the gas-phase reaction GeH4 + NH3 → GeH3(NH2) + H2 by ωB97M(2)//PBE0-D3(BJ) (remark: not checked against measurements) -> ΔH_rxn at 298 K 18.6 kJ mol⁻¹
solid Bi(iPr)3, molecular crystal, space group Pc, 2 formula units per primitive cell by rev-vdW-DF2 -> density ρ 2.018 g/cc, lattice parameter along the unique axis 10.005 Å
the reaction TiI4* + Al* → TiI3* + AlI* on Al-terminated γ-TiAl(110) by rev-vdW-DF2 (remark: this method missed its lab check; an adsorbed state has a lower form, perhaps behind a barrier; DFT didn't follow the whole path) -> E_TS − E_IS, with the reactants adsorbed separately as the initial state 0.08 eV
trivalent silicon center (three Si-Si back bonds) plus added fluorine near the (001) Si/HfO2 boundary, distance from interface 2 0.7 Å, within Si, underside (001) face adjoining HfO2 by HSE06 (remark: one site in one model; the site was built around H, so may be tight; a lower structure may be missing; the passivant also bonds to other atoms; not checked against measurements) -> fluorine binding energy (positive when bound, relative to the free atom) for a charge-conserving reaction at q = 0 6.03 eV, E_bind (isolated F atom reference, E_F = E_VBM(Si), > 0 if bound) 6.03 eV, F detachment energy to a free atom (electron chemical potential at Si midgap, positive if bound) 5.51 eV, E_bind (isolated F atom reference, E_F = E_CBM(Si), > 0 if bound) 4.95 eV
Zr adatom on the Al/Zr-terminated L1_2-Zr3Al(100) surface, surface reconstructed within the as-cleaved cell, lowest-energy structure found by r²SCAN (remark: this method missed its lab check on pure metals' adatoms; its lowest form is Zr on Al's site plus Al adatom; may include the magnetism of the slab's underside; uses lower magnetic states in which it wasn't relaxed) -> barrier height for migration 0.94 eV, activation energy Q for diffusion, formation plus migration, at exact stoichiometry and 300 °C 2.23 eV, migration barrier counted from the lowest metastable state on its path 0.75 eV
unsupported 6-cation-layer ZrO2 (100) slab cleaved from the antipolar Pbca phase, indexed with a = 10.1 Å, b = 5.3 Å, c = 5.1 Å, coverage of 3 H2O per 27 Å² on each surface by one-shot HSE06 on r²SCAN+rVV10 orbitals and geometries (remark: not checked against measurements; some molecules are loosely bound and turn easily; sensitive to the arrangement of H; the k-mesh can miss a band edge) -> VBM depth below the mean vacuum level of the two faces 7.26 eV, χ (mean of both faces) 1.56 eV, computed band gap E_g (counting any surface states) 5.70 eV
aqueous hydrolysis of the silicon model compound SiH2(OH)-SiH3 at the Si-Si bond, associative reaction in pure water with 3 more waters included explicitly, alternative to the lowest route found by r²SCAN-D4/SMD//B3LYP-D4 (remark: this method missed its lab check) -> maximum Gibbs energy rise from the reactants or any minimum to a later transition state at 25 °C 101.9 kJ mol⁻¹
regular Al-O bond near the interface of Al2O3 on Al0.25Ga0.75N(0001), 1.6 Å into the amorphous Al2O3 from interface 1, the Ga face, (0001), of Al0.25Ga0.75N against Al2O3, total charge 0, reaction: among the atoms of Al-O + H2O, a step that breaks Ga-O, O-Al, O-Al, Al-O and O-H and forms Ga-O, Al-O, O-H, O-Al, Al-O, Al-O and Al-O by HSE06 (remark: one path at one site in one model; a more direct path may be much lower; not checked against measurements) -> transition-state energy relative to the isolated neutral site and gas-phase H2O 2.19 eV
benzotriazole adsorbed on amorphous Si2N2O with 1.7 NH2, 3.4 OH and 3.4 NH per nm², coverage 0.85 × 10¹⁴ cm⁻², molecular state by HSE06-D3//r²SCAN+rVV10 (remark: not checked against measurements; one small patch, and a learned potential made the glass; the surface is metastable, as it has a lower form) -> electronic adsorption energy ΔE_ads, exothermic negative -1.18 eV
Si(111), with one H on each top Si atom, etch step (*Si)SiH2(OH) + HCl(g) → *SiH + SiH2Cl(OH)(g) (HCl breaking the last Si-Si back bond), 1.15 nm² cell by HSE06-D3(BJ)//r²SCAN+rVV10 with a CCSD(T) cluster correction (remark: not checked against measurements) -> energy of adsorption before reaction (negative = favourable) -0.29 eV, ΣE(isolated products) − ΣE(isolated reactants) -0.74 eV, reaction energy ΔE_r (free reactants to adsorbed products, desorption excluded) -1.01 eV, desorption energy E_des of the volatile product 0.27 eV
interstitial carbon close to the interface of SiO2 with the (1-100) face of 4H-SiC, 3.9 Å into the 4H-SiC from interface 1, bonded to 1 C + 2 Si at charge +2, bonded to 1 C + 3 Si at charge -2 by HSE06 (remark: one site in one model; this method missed its lab check; includes rebonding) -> vertical +1-to-0 level measured from the valence band maximum of 4H-SiC 2.17 eV, ionic relaxation energy in charge state 0 after a vertical transition from charge state +1 0.79 eV, vertical 0-to-+1 level measured from the valence band maximum of 4H-SiC 0.46 eV, ionic relaxation energy in charge state +1 after a vertical transition from charge state 0 0.92 eV, 1D configuration coordinate offset ΔQ, charge states +1/0 6.8 amu^½ Å
bare Cu(111) as against amorphous SiO2 with 4.1 × 10¹⁴ OH/cm², initial uptake of tetraisopropoxohafnium after the inhibitor (dimethylamino)trimethylsilane (100 Pa; a layer with a one-molecule gap in each cell wherever it stays), precursor pressure of 10 Pa by transition-state theory on optB88-vdW//r²SCAN+rVV10 (no better than guessing on published processes) (remark: r2SCAN+rVV10 missed its lab check on sticking probabilities; first steps on ideal surfaces, not a film's selectivity; one patch of a glass that a learned potential made; the slab has a lower form; this approach missed its lab check on selectivity; uptake on Cu(111) may be too high; uptake on SiO2 is rough) -> log10 of the Cu(111)/SiO2 uptake rate ratio at 150 °C 0.0